Computed values

HSEsol predicts that the (001) surface of B-Ta2O5 in C2/c (10.7 Å film) has an ionization potential of 9.53 eV.
LDA predicts that a slab cut parallel to the (0001) plane of Si3N4 (≈7-Å-thick layer) has an ionization potential of 5.99 eV.
PBE+D3(BJ) predicts that the (11-20) facet of rhombohedral GaAl3O6 in No. 148 (4.8 Å thick film) has an ionization potential of 6.91 eV.
GGA-PBE gives the (11-20) facet of trigonal InGaNAs in No. 156 (5.6 Å thick film) an ionization potential of 5.06 eV.